Calculations on an O atom (bonded to N, and to Hf of the surface) of intact adsorbed N2O on fluorinated (001)-oriented m-HfO2 slab with 7.6 bridge-bonded F atoms per nm² (at a coverage of 0.95/nm²) with PBEsol ΔSCF on r2SCAN+rVV10 geometries (remark: its lab check passed, but had no case like this; one of several forms of this termination; the surface is metastable, as it has a lower form) yield a BE(O 1s) relative to E_vac of the surface prior to adsorption (single-line experimental calibration) of 541.45 eV and an EB(O 1s) − EB(substrate O 1s) of 4.94 eV. Calculations on an O atom (in C10H14IrO4; bonded to C and Ir; O-C 1.28 Å, O-Ir 2.04 Å) of the adsorbed product of the step O-H* + Ir(acac)3 → O-Ir(acac)2* + Hacac on hydroxylated α-Al2O3(0001) (15.3 bridging OH/nm²) (at a coverage of 0.73/nm²) with HSE06 ΔSCF on r2SCAN+rVV10 geometries (remark: its lab check passed, but had no case like this; the product may have lower forms) yield a BE(O 1s) relative to E_vac of the surface prior to adsorption (single-line experimental calibration) of 535.26 eV and an EB(O 1s) − EB(substrate O 1s) of 1.11 eV. With HSE06 ΔSCF on r2SCAN+rVV10 geometries, we obtain for a surface O atom (bonded to H and Si, and to Ru of the adsorbate; level with the adsorbate-free surface's top heavy atom) beside the adsorbed product of the step O-Ru(EtCp)* + O3 → O-Ru(EtCpO3)* (earlier: Ru(EtCp)(dmpd) binds at O-H and loses dmpd as Hdmpd; dmpd = 2,4-dimethylpentadienyl) on (101)-oriented α-cristobalite SiO2 with a single-silanol surface concentration of 4.9 × 10¹⁴ cm⁻² (at a coverage of 0.61/nm²) (remark: its lab check passed, but had no case like this; the product may have lower forms) a BE(O 1s) relative to E_vac of the surface prior to adsorption (single-line experimental calibration) of 539.05 eV and an EB(O 1s) − EB(substrate O 1s) of 1.10 eV. With r2SCAN ΔSCF on r2SCAN+rVV10 geometries, we obtain for a surface O atom (bonded to H and Zn, and to Si of the adsorbate; donating an H bond to O; 0.5 Å above the adsorbate-free surface's top heavy atom) beside intact adsorbed SiMe2(NMe2)2 on hydroxylated wurtzite ZnO(0001) surface with 5.6 OH per nm² in bridge sites (at a coverage of 0.92/nm²) (remark: its lab check passed, but had no case like this; the slab has an unscreened polarization field; the slab's own field lowers the top's lines by roughly 0.2 eV against the substrate's; a bond of the surface opens) a BE(O 1s) relative to E_vac of the surface prior to adsorption (single-line experimental calibration) of 534.53 eV, an EB(O 1s) − EB(substrate O 1s) of 1.26 eV and an O 1s core-level shift excluding final-state screening, relative to the same line of the substrate of 0.10 eV.